Simulation summary

β-tridymite SiO2 (P63/mmc) / BEEF-vdW / mean electron effective mass: 0.62 m_e; vs lab value: SiO2 (amorphous): electron mass 0.5 m_e (film, tunnelling effective mass, thermally grown thin oxide, Fowler-Nordheim tunnelling)
BaZn2Bi2 (P-3m1), (10-11) surface, 7.2 Å film / HSE / ionization energy: 3.90 eV
LiAlO2 (I41/amd), Hg substituting for Al, 1 in 10 / HSE / substitution energy: 10.81 eV
Sc<sub>2</sub>ZrN<sub>3</sub>(10-10) slab (P-3m1, No. 164), 13.8 Å film / r²SCAN / surface energy: 2.83 J/m2
TiRh<sub>2</sub>Sn(100) slab (I4/mmm, No. 139), 8.2 Å film / GGA-PBEsol / work function: 4.38 eV
HfTiV2O8 (Cmmm), (100) surface, 9.7 Å film / MACE-MPA-0 (machine-learned potential) / surface energy: 0.49 J/m2
SrFeB(100) slab (P4/nmm, No. 129), 3.7 Å film / HSEsol (remark: doubtful) / largest spin moment on one atom: 2.159 μB
RuRhAl12 (Amm2), neutral Rh interstitial, 28-atom cell / BEEF-vdW / density of states within about 0.4 eV of the Fermi level: 0.333 states/eV per atom
MnNiSn(110) slab (F-43m, No. 216), 8.2 Å film / PBEsol+DMFT / calculated band gap: 0.00 eV
TaWSSe<sub>3</sub> (P-3m1, No. 164), neutral tungsten-on-tantalum antisite, 36-atom cell, from the pure elements / HSE (remark: doubtful: it includes the strain energy of another functional's geometry) / formation energy: 0.88 eV
In3Al2Sb5 (I-4m2), (100) surface, 9.0 Å film / GGA-PBEsol / electron affinity: 3.99 eV
L10 VIr / DFT-LDA / density of states within about 0.4 eV of the Fermi level: 1.061 states/eV per atom